DFT results

hexagonal Zr$_6$RhAs$_2$ (space group P-62m, no. 189) by r2SCAN -> interband part of Im ε(ω) at a photon energy of 0.5 eV 49, interband part of Im ε(ω) at a photon energy of 0.75 eV 42, interband part of Im ε(ω) at a photon energy of 1 eV 34, interband part of Im ε(ω) at a photon energy of 1.25 eV 34, interband part of Im ε(ω) at a photon energy of 1.5 eV 36, interband part of Im ε(ω) at a photon energy of 2 eV 20
NaTl-type LiZn (space group Fd-3m, no. 227) by r2SCAN -> interband part of Im ε(ω) at a photon energy of 0.5 eV 40, interband part of Im ε(ω) at a photon energy of 0.75 eV 36, interband part of Im ε(ω) at a photon energy of 1 eV 20, interband part of Im ε(ω) at a photon energy of 1.25 eV 8.2, interband part of Im ε(ω) at a photon energy of 1.5 eV 4.6, interband part of Im ε(ω) at a photon energy of 2 eV 2.0